{"compound": "orthorhombic rhodium orthovanadate(112)", "space_group": "Cmcm", "system": "terminated by half a layer of O, with half a layer of O and O beneath, from the bulk band edges", "method": "r2SCAN", "valence band maximum below the vacuum level [eV]": 6.93}
{"compound": "sinoite (disilicon dinitride oxide)", "system": "(110) facet, SiN-terminated, with O beneath, from the bulk band edges", "method": "r2SCAN", "valence band maximum below the vacuum level [eV]": 7.11}